Calculated properties

## silver antimonate (AgSbO<sub>3</sub>) (space group #34), temperature: 300
Boltzmann equation in r2SCAN results
isotropic average of the lattice thermal conductivity tensor at 300 K (Boltzmann transport, r2SCAN meta-GGA): 0.75 W m⁻¹ K⁻¹
worst-direction phonon thermal conductivity k<sub>ph</sub> at 300 K (Boltzmann transport, r2SCAN): 0.74 W m⁻¹ K⁻¹
lattice thermal conductivity anisotropy ratio κ<sub>max</sub>/κ<sub>min</sub> at 300 K (BTE, r2SCAN): 1.03
average relative linewidth ⟨Γ/ω⟩ at 300 K from the r2SCAN phonon Boltzmann equation: 7.60 %
ratio of coherence conductivity κ<sub>c</sub> to total lattice thermal conductivity κ<sub>L</sub> at 300 K (BTE with the r2SCAN functional): 61.00 %

## Sc<sub>8</sub>TlSe<sub>3</sub>S<sub>9</sub> (space group #164), temperature: 300
Boltzmann equation in r2SCAN results
remark: without scattering by electrons; metallic, and in good metals electrons carry most of the heat; the lattice part leaves out scattering by electrons, so may be too high
isotropic average of the lattice thermal conductivity tensor at 300 K (Boltzmann transport, r2SCAN meta-GGA): 1.73 W m⁻¹ K⁻¹
worst-direction phonon thermal conductivity k<sub>ph</sub> at 300 K (Boltzmann transport, r2SCAN): 0.32 W m⁻¹ K⁻¹
lattice thermal conductivity anisotropy ratio κ<sub>max</sub>/κ<sub>min</sub> at 300 K (BTE, r2SCAN): 7.72

## Cd<sub>2</sub>TeS (space group #26), temperature: 300
Boltzmann equation in r2SCAN results
isotropic average of the lattice thermal conductivity tensor at 300 K (Boltzmann transport, r2SCAN meta-GGA): 3.25 W m⁻¹ K⁻¹
worst-direction phonon thermal conductivity k<sub>ph</sub> at 300 K (Boltzmann transport, r2SCAN): 2.91 W m⁻¹ K⁻¹
lattice thermal conductivity anisotropy ratio κ<sub>max</sub>/κ<sub>min</sub> at 300 K (BTE, r2SCAN): 1.23
average relative linewidth ⟨Γ/ω⟩ at 300 K from the r2SCAN phonon Boltzmann equation: 2.01 %
ratio of coherence conductivity κ<sub>c</sub> to total lattice thermal conductivity κ<sub>L</sub> at 300 K (BTE with the r2SCAN functional): 3.10 %

## Cd<sub>2</sub>Hg<sub>2</sub>TeSe<sub>3</sub> (space group #5), temperature: 300
Boltzmann equation in r2SCAN+rVV10 results
isotropic average of the lattice thermal conductivity tensor at 300 K (Boltzmann transport, r2SCAN meta-GGA): 0.46 W m⁻¹ K⁻¹
worst-direction phonon thermal conductivity k<sub>ph</sub> at 300 K (Boltzmann transport, r2SCAN): 0.44 W m⁻¹ K⁻¹
lattice thermal conductivity anisotropy ratio κ<sub>max</sub>/κ<sub>min</sub> at 300 K (BTE, r2SCAN): 1.06
average relative linewidth ⟨Γ/ω⟩ at 300 K from the r2SCAN phonon Boltzmann equation: 7.78 %
ratio of coherence conductivity κ<sub>c</sub> to total lattice thermal conductivity κ<sub>L</sub> at 300 K (BTE with the r2SCAN functional): 22.77 %

## GaKTe<sub>2</sub> (space group #140), temperature: 300
Boltzmann equation in r2SCAN results
isotropic average of the lattice thermal conductivity tensor at 300 K (Boltzmann transport, r2SCAN meta-GGA): 1.73 W m⁻¹ K⁻¹
worst-direction phonon thermal conductivity k<sub>ph</sub> at 300 K (Boltzmann transport, r2SCAN): 0.86 W m⁻¹ K⁻¹
lattice thermal conductivity anisotropy ratio κ<sub>max</sub>/κ<sub>min</sub> at 300 K (BTE, r2SCAN): 4.02
average relative linewidth ⟨Γ/ω⟩ at 300 K from the r2SCAN phonon Boltzmann equation: 2.20 %
ratio of coherence conductivity κ<sub>c</sub> to total lattice thermal conductivity κ<sub>L</sub> at 300 K (BTE with the r2SCAN functional): 4.00 %